When neutral antisite germanium on the silicon sublattice (Ge_Si) (next to 1 Ge and 3 Si) in ordered Si0.875Ge0.125 (P-43m) (32-atom cell, Si-rich) is calculated with PET-MAD-S 1.6 (machine-learned potential), the formation energy is -0.01 eV.

We ran LAK on a neutral silicon monovacancy (V_Si) (4-fold site) in gamma-Si3N4 (Fd-3m) (28-atom cell, N-rich) (remark: doubtful: it includes the strain energy of another functional's geometry) and found that its formation energy is 6.58 eV.

When a neutral sulfur monovacancy (V_S) (site 1 of 2) in Hf1 S2 (P63mc) (24-atom cell, Hf-rich) is calculated with PBE+D3(BJ), the formation energy is 1.76 eV.

When a neutral hafnium monovacancy (V_Hf) in Ga1 Hf2 Sb3 (P-4m2) (24-atom cell, from the pure elements) is calculated with DFT (PBE) (remark: doubtful: it includes the strain energy of another functional's geometry), the formation energy is 2.97 eV.

When a neutral selenium monovacancy (V_Se) (site 2 of 2) in ordered CdSe0.5S0.5 (P-4m2) (24-atom cell, from the pure elements) is calculated with DFT (PBEsol) (remark: doubtful), the formation energy is 2.48 eV.

We ran MACE-MPA-0 (machine-learned potential) on a neutral Si-on-Ge antisite (site 2 of 3) in Ge3Si5 (Pmm2) (32-atom cell, Ge-rich) and found that its formation energy is -0.03 eV.

We ran r2SCAN meta-GGA on a neutral germanium monovacancy (V_Ge) (next to 2 Ge and 2 Si) in ordered Si0.5Ge0.4Sn0.1 (Imm2) (50-atom cell, from the pure elements) and found that its formation energy is 3.45 eV.

We ran PET-OMAD-S (machine-learned potential) on a neutral hydrogen interstitial (H_i) in Al1 Na1 Si1 (P4/nmm) (under +0.75% of biaxial strain in the (001) plane, 24-atom cell, from the pure elements) and found that its formation energy is 0.40 eV.

We ran MACE-MPA-0 (machine-learned potential) on a neutral oxygen monovacancy (V_O) (site 3 of 4) in Hf2 La1 O7 Y1 (Imma) (44-atom cell, from the pure elements) and found that its formation energy is 5.54 eV.

When a neutral O vacancy (next to 1 Ge and 1 Si) in GeSi3O8 (P-4) (24-atom cell, from the pure elements) is calculated with DFT (PBEsol), the formation energy is 3.85 eV.

We ran RPBE on a neutral oxygen monovacancy (V_O) (3-fold site) in monoclinic Li2CO3 (36-atom cell, from the pure elements) (remark: doubtful: it includes the strain energy of another functional's geometry) and found that its formation energy is 4.50 eV.

We ran DFT-LDA on a neutral strontium monovacancy (V_Sr) in Ga2 H2 Sr1 (P-3m1) (40-atom cell, from the pure elements) (remark: doubtful: it includes the strain energy of another functional's geometry) and found that its formation energy is 3.74 eV.

We ran PET-OMat-S+D3(BJ) (machine-learned potential) on a neutral H interstitial in Ag4Br3Cl (Pm-3m) (32-atom cell, from the pure elements) and found that its formation energy is 1.29 eV.

When a neutral scandium monovacancy (V_Sc) in Nb1 Sc1 Si4 (I4/mmm) (24-atom cell, from the pure elements) is calculated with DFT (PBE) (remark: doubtful: it includes the strain energy of another functional's geometry), the formation energy is 2.63 eV.

We ran DFT (PBEsol) on a neutral O interstitial in TiGeO4 (P-421m) (24-atom cell, from the pure elements) (remark: doubtful: it includes the strain energy of another functional's geometry) and found that its formation energy is 1.81 eV.

We ran DFT (PBE) on a neutral tantalum monovacancy (V_Ta) in ordered Ta0.5Nb0.5C (P-6m2) (36-atom cell, from the pure elements) (remark: doubtful: it includes the strain energy of another functional's geometry) and found that its formation energy is 4.07 eV.

When a neutral silicon monovacancy (V_Si) (next to 1 C) in C1 Ge3 Si4 (Amm2) (32-atom cell, from the pure elements) is calculated with DFT (PBEsol) (remark: doubtful), the formation energy is 1.22 eV.

When a neutral In vacancy in InGaP2 (P3m1) (36-atom cell, from the pure elements) is calculated with r2SCAN+D3(BJ) (remark: doubtful: it includes the strain energy of another functional's geometry), the formation energy is 4.46 eV.

When a neutral S vacancy (site 2 of 3) in Sn2S3Se (Imm2) (24-atom cell, from the pure elements) is calculated with PET-OMat-S (machine-learned potential), the formation energy is 1.33 eV.

We ran DFT (PBEsol) on a neutral aluminum monovacancy (V_Al) (next to 1 Al and 3 Se) in a sheet of ordered AlSe0.5S0.5 (36-atom cell, from the pure elements) and found that its formation energy is 2.49 eV.

We ran WC on a neutral oxygen monovacancy (V_O) (site 2 of 2) in O3 W1 (P4/mmm) (under +2% of biaxial strain in the (001) plane, 32-atom cell, O-rich) (remark: doubtful: it includes the strain energy of another functional's geometry) and found that its formation energy is 3.23 eV.

We ran DFT (PBE) on a neutral Bi interstitial in KBi2 (Fd-3m) (24-atom cell, Bi-rich) (remark: doubtful: the k-mesh, or the interpolation on it, may be too coarse) and found that its formation energy is 2.05 eV.

We ran PBE+D3(BJ) on a neutral S vacancy (next to 3 Hf) in HfSnS2Se2 (P3m1) (24-atom cell, from the pure elements) and found that its formation energy is 4.34 eV.

When a neutral hydrogen interstitial (H_i) in B1 Na1 Pt3 (P6/mmm) (30-atom cell, from the pure elements) is calculated with AM05 (remark: doubtful: it includes the strain energy of another functional's geometry), the formation energy is -0.04 eV.